At the HSE06 level, ZnHg3Mg2S6 (#156) shows a formation energy from the elements of -0.76 eV atom⁻¹.
According to AM05, LiBiBaSSe2 (#63) has a calculated band gap of 1.39 eV.
At the Stillinger-Weber (force field) level, Zn5CdS5Se (#156) (remark: without LO-TO splitting) shows a top zone-centre optical mode of 461 cm⁻¹.
According to r2SCAN, Al6Pt2CoRu (#156) has a near-Fermi-level density of states (DOS, window half-width ≈ 0.2 eV) of 0.551 states/eV per atom, an arithmetic mean of the Voigt and Reuss shear moduli of 73.14 GPa, a modulus of elasticity (Hill average) of 190.7 GPa, an elastic tensor component C11 of 251.8 GPa, an elastic tensor component C12 of 112.2 GPa and an elastic tensor component C13 of 109.3 GPa.
At the rev-vdW-DF2 level, Nb2Sn2PtS10 (#164) (at 6 GPa) shows a near-Fermi-level density of states (DOS, window half-width ≈ 0.4 eV) of 0.287 states/eV per atom.
According to PBEsol, alpha-Zn2V2O7 (C2/c) (at 1.5 GPa) has a directional harmonic mean hole mass ⟨1/mh*⟩⁻¹ of 1.902 mₑ.
According to SevenNet-l3i5 (machine-learned potential), SnIn2Te (#122) has an average volume per atom of 38.6 Å³/atom.
At the M06-SX level, HNiOCl (#8) (two-up, one-down spin sequence) shows a calculated band gap of 5.42 eV.
At the HSE06+D3(BJ) level, C3H3ClN2O3 (#11) shows a me* of 3.69 mₑ.
At the PBEsol level, Au3Ge (Pmmn) shows an a-axis length of 4.741 Å, a cell parameter along the b axis of 5.861 Å, a lattice constant c of 4.960 Å, a ρ of 15.99 g/cc, a mean nearest-neighbor separation of 2.857 Å and a shortest Au–X distance (X any atom) of 2.855 Å.
According to SCAN+rVV10, SnPt2S3Se3 (P3m1) has a calculated smallest direct gap of 1.220 eV.
At the PET-OMat-S (machine-learned potential) level, IrCr8 (#139) (-3% axial strain in the [001] direction) shows an E_strain of 12.12 meV/atom and a uniaxial stress σ (positive in tension) of -11.10 GPa.